## HfSiS–monolayer phosphorene interface
r2SCAN+rVV10 with HSE06 band edges results
remark: this method failed a lab check: a barrier's change between two contacts, against spectra
barrier height ΦBn: 0.788 eV
barrier height ΦBp: 0.73 eV

## interface between a-Nb₀.₈Mg₀.₂O₁.₆N₀.₄ and GaN
r2SCAN with hybrid band edges results
remark: a learned potential made the glass; this method failed a lab check: barrier for electrons
CBM of Nb₀.₈Mg₀.₂O₁.₆N₀.₄ relative to GaN: 0.618 eV

## Ge(110) contacted by Os
r2SCAN with HSE06 band edges results
barrier height ΦBn: 0.33 eV
barrier height ΦBp: 0.32 eV
measured: Os on Ge: Schottky barrier for electrons 0.4 eV (300 K, n-type)

## Co(0001)/Li₂CO₃(001) stack
r2SCAN+rVV10 with HSE06 band edges results
barrier height ΦBn: 4.38 eV

## hexagonal RhTe(101̄0) on hexagonal Si₃N₄(101̄0)
r2SCAN+rVV10 with HSE06 band edges results
remark: this method failed a lab check: a barrier's change between two metals on one substrate
barrier height ΦBn: 4.03 eV
barrier height ΦBp: 1.76 eV

## NiSi2 on c-BN(110)
r2SCAN with HSE06 band edges results
remark: this method failed its lab check
barrier height ΦBn: 2.62 eV
barrier height ΦBp: 3.16 eV

## CdZnTe₂(001) contacted by YB₁₂
r2SCAN with HSE06 band edges results
remark: this method failed its lab check
barrier height ΦBn: 0.69 eV
barrier height ΦBp: 0.79 eV

## CdS(101̄0) contacted by TaNi₂Ga
r2SCAN with HSE06 band edges results
remark: this method failed its lab check
barrier height ΦBn: 0.59 eV
barrier height ΦBp: 1.58 eV

## Mg_Ga substitutional defect at the interface between NiAl(001) and GaAs(001), incorporated dose: 1.56x10^14 at/cm2
DFT (r2SCAN) results
remark: a lone dopant may differ; an idealized interface; this method failed its lab check on Si and Ge
Schottky barrier height for electrons: 0.56 eV
hole barrier height: 0.40 eV

## monolayer ZrS3 on Td-WTe2
r2SCAN+rVV10 with HSE06 band edges results
remark: this method failed a lab check: a barrier's change between two contacts, against spectra
barrier height ΦBn: 0.225 eV
barrier height ΦBp: 1.799 eV

## Pm-3n Nb3Pt(110) on R-3c Al2O3(01-12)
r2SCAN+rVV10 with HSE06 band edges results
remark: this method failed a lab check: a barrier's change between two metals on one substrate
barrier height ΦBn: 2.97 eV
barrier height ΦBp: 5.23 eV

## AlP(001) contacted by HfRh₃
r2SCAN with HSE06 band edges results
remark: this method failed its lab check
barrier height ΦBn: 0.73 eV
barrier height ΦBp: 1.53 eV

## C_Ge at the Al(001)/Ge(001) interface, incorporated dose: 1.55x10^14 at/cm2
hybrid DFT (HSE06) results
remark: another sort of site lies lower; an idealized interface; the same calculation in r2SCAN failed its lab check
Schottky barrier height for electrons: 0.58 eV
hole barrier height: 0.17 eV

## substitutional N on the Si site at the PtSi(110)/Si(111) interface, incorporated dose: 1.3x10^14 at/cm2
hybrid DFT (HSE06) results
remark: another sort of site lies lower; an idealized interface; the same calculation in r2SCAN failed its lab check
Schottky barrier height for electrons: 0.81 eV
hole barrier height: 0.34 eV

## CdS(0001) contacted by Ca₂N
r2SCAN with HSE06 band edges results
remark: this method failed its lab check
barrier height ΦBn: -0.22 eV
barrier height ΦBp: 2.38 eV

## Ta(110)/LiTaO₃(112̄0) stack
r2SCAN+rVV10 with HSE06 band edges results
barrier height ΦBn: 1.18 eV

## hexagonal Zr(0001) on orthorhombic GeS(100)
r2SCAN+rVV10 with HSE06 band edges results
remark: this method failed a lab check: a barrier's change between two metals on one substrate
barrier height ΦBn: 1.24 eV
barrier height ΦBp: 0.45 eV

## VB2 on GaN(10-10)
r2SCAN with HSE06 band edges results
remark: this method failed its lab check
barrier height ΦBn: 0.43 eV
barrier height ΦBp: 2.72 eV

## I4/mmm WSi2(110) on R-3c Ga2O3(0001)
r2SCAN+rVV10 with HSE06 band edges results
remark: this method failed a lab check: a barrier's change between two metals on one substrate
barrier height ΦBn: 1.30 eV
barrier height ΦBp: 3.34 eV

## 4H-SiC(0001̄) contacted by CoGa₃
r2SCAN with HSE06 band edges results
remark: this method failed its lab check
barrier height ΦBn: 2.52 eV
barrier height ΦBp: 0.61 eV

## Si(110) contacted by ScIr₂
r2SCAN with HSE06 band edges results
remark: this method failed its lab check
barrier height ΦBn: 0.50 eV
barrier height ΦBp: 0.62 eV

## cubic HoAs(100) on rhombohedral Al₄C₃(0001)
r2SCAN+rVV10 with HSE06 band edges results
remark: this method failed a lab check: a barrier's change between two metals on one substrate; 4f levels left out
barrier height ΦBn: 1.20 eV
barrier height ΦBp: 0.94 eV

## Cd(0001)/polar orthorhombic hafnia-type HfO₂(100) stack
r2SCAN+rVV10 with HSE06 band edges results
barrier height ΦBn: 1.42 eV

## ZnSe(001) contacted by ZrVSi
r2SCAN with HSE06 band edges results
remark: this method failed its lab check
barrier height ΦBn: 1.12 eV
barrier height ΦBp: 1.17 eV

## BP(001) contacted by VPd₃
r2SCAN with HSE06 band edges results
remark: this method failed its lab check
barrier height ΦBn: 1.35 eV
barrier height ΦBp: 0.60 eV

## 6H-SiC(0001̄) contacted by Mg₃La
r2SCAN with HSE06 band edges results
remark: this method failed its lab check
barrier height ΦBn: 0.92 eV
barrier height ΦBp: 1.98 eV

## orthorhombic Cu₃Ge(100) on cubic K₂Se(111)
r2SCAN+rVV10 with HSE06 band edges results
remark: this method failed a lab check: a barrier's change between two metals on one substrate
barrier height ΦBn: 1.90 eV
barrier height ΦBp: 1.06 eV

## tetragonal In(001) on HfO₂(010) (Pbca)
r2SCAN+rVV10 with HSE06 band edges results
remark: this method failed a lab check: a barrier's change between two metals on one substrate
barrier height ΦBn: 1.44 eV
barrier height ΦBp: 4.57 eV

## Cr(110)/polar orthorhombic hafnia-type ZrO₂(110) stack
r2SCAN+rVV10 with HSE06 band edges results
barrier height ΦBn: 1.36 eV

## monolayer SnS2 on Sc(10-10)
r2SCAN+rVV10 with HSE06 band edges results
remark: the sheet didn't stay whole; this method failed a lab check: a barrier's change between two contacts, against spectra
barrier height ΦBn: 0.127 eV
barrier height ΦBp: 2.337 eV

## AlGaN₂(0001) contacted by PdGa₅
r2SCAN with HSE06 band edges results
remark: this method failed its lab check
barrier height ΦBn: 1.73 eV
barrier height ΦBp: 2.45 eV

## AlAs(001) contacted by NbNi₃
r2SCAN with HSE06 band edges results
remark: this method failed its lab check
barrier height ΦBn: 1.03 eV
barrier height ΦBp: 0.96 eV